Simulation summary

crystal	case	method	remark	rotationally averaged electronic polarisability in the static limit [Å^3]
gaseous Mn(OH)2	name: dihydroxomanganese	ωB97M-V without VV10//ωB97X-D3(BJ)	not checked against measurements	5.52
gaseous SnH(OH)3	name: hydridotrihydroxotin	ωB97M-V without VV10//ωB97X-D3(BJ)	not checked against measurements	7.43
gaseous Ti(O)H2	name: dihydridooxotitanium	ωB97M-V without VV10//ωB97X-D3(BJ)	not checked against measurements	6.10
gaseous WO2I2	name: diiododioxotungsten	ωB97M-V without VV10//ωB97X-D3(BJ)	not checked against measurements	16.8
gaseous SbH2(NHMe)	name: dihydrido(methylamido)antimony	ωB97M-V without VV10//ωB97X-D3(BJ)	not checked against measurements	9.82
gaseous AsH2(SiH3)	name: (silyl)arsine	ωB97M-V without VV10//ωB97X-D3(BJ)	not checked against measurements	9.63
gaseous HfCl(OMe)	name: chloro(methoxo)hafnium	ωB97M-V without VV10//ωB97X-D3(BJ)	not checked against measurements; the spin-orbit correction may lower a closed shell slightly too much	14.4
gaseous ZnCl(hmds)	name: (bis(trimethylsilyl)amido)chlorozinc	ωB97M-V without VV10//ωB97X-D3(BJ)	not checked against measurements	24.7
gaseous Ta(NtBu)(OH)3	name: (tert-butylimido)trihydroxotantalum	ωB97M-V without VV10//ωB97X-D3(BJ)	not checked against measurements	16.7
gaseous AlCl(OiPr)	name: chloro(isopropoxo)aluminium	ωB97M-V without VV10//ωB97X-D3(BJ)	not checked against measurements	13.0
gaseous Pd(allyl)(OH)	name: (allyl)(hydroxo)palladium	ωB97M-V without VV10//ωB97X-D3(BJ)	not checked against measurements	11.1
gaseous Rh(MeCp)(C2H4)	name: (ethylene)(methylcyclopentadienyl)rhodium	ωB97M-V without VV10//ωB97X-D3(BJ)	not checked against measurements	18.6
gaseous ScHCl2	name: dichlorohydridoscandium	ωB97M-V without VV10//ωB97X-D3(BJ)	not checked against measurements	9.67
gaseous Ge(OH)(dmap)	name: (1-dimethylamino-2-propoxo)(hydroxo)germanium	ωB97M-V without VV10//ωB97X-D3(BJ)	not checked against measurements	16.4
gaseous WCl5	name: tungsten pentachloride	ωB97M-V without VV10//ωB97X-D3(BJ)	not checked against measurements	18.8
gaseous WF3Cl3	name: trichlorotrifluorotungsten	ωB97M-V without VV10//ωB97X-D3(BJ)	not checked against measurements	14.1
gaseous BaH	name: barium monohydride	ωB97M-V without VV10//ωB97X-D3(BJ)	not checked against measurements	37.8
gaseous La(iPr-fmd)2	name: bis(N,N'-diisopropylformamidinato)lanthanum	ωB97M-V without VV10//ωB97X-D3(BJ)	not checked against measurements	48.9
gaseous POCl2	name: dichlorooxophosphorus	ωB97M-V without VV10//ωB97X-D3(BJ)	not checked against measurements	8.47
gaseous GaMe3	name: trimethylgallium (TMGa)	ωB97M-V without VV10//ωB97X-D3(BJ)	not checked against measurements	10.3
gaseous Ni(CO)(PMe3)	name: carbonyl(trimethylphosphine)nickel	ωB97M-V without VV10//ωB97X-D3(BJ)	not checked against measurements	17.5
gaseous W(C6H6)(CO)3	name: (benzene)tricarbonyltungsten	ωB97M-V without VV10//ωB97X-D3(BJ)	not checked against measurements	23.0
gaseous GeH3(OiPr)	name: isopropoxygermane	ωB97M-V without VV10//ωB97X-D3(BJ)	not checked against measurements	11.1
gaseous PtOF	name: fluorooxoplatinum	ωB97M-V without VV10//ωB97X-D3(BJ)	not checked against measurements; a ground state's spin is unsure	5.58
gaseous SiH(NMe2)	name: (dimethylamido)hydridosilicon	ωB97M-V without VV10//ωB97X-D3(BJ)	not checked against measurements	10.3
gaseous Ir(hfac)(C2H4)	name: (ethylene)(hexafluoroacetylacetonato)iridium	ωB97M-V without VV10//ωB97X-D3(BJ)	not checked against measurements	20.8
gaseous TiF2(OH)2	name: difluorodihydroxotitanium	ωB97M-V without VV10//ωB97X-D3(BJ)	not checked against measurements	6.41
gaseous Ti(NMe2)2(OH)	name: bis(dimethylamido)(hydroxo)titanium	ωB97M-V without VV10//ωB97X-D3(BJ)	not checked against measurements	17.3
gaseous InMe3(CO)	name: carbonyltrimethylindium	ωB97M-V without VV10//ωB97X-D3(BJ)	not checked against measurements	13.7
gaseous CCl3I	name: trichloroiodomethane	ωB97M-V without VV10//ωB97X-D3(BJ)	not checked against measurements	13.3
gaseous Mo(C6H6)	name: (benzene)molybdenum	ωB97M-V without VV10//ωB97X-D3(BJ)	not checked against measurements	15.7
gaseous Nb(OEt)	name: ethoxoniobium	ωB97M-V without VV10//ωB97X-D3(BJ)	not checked against measurements	17.6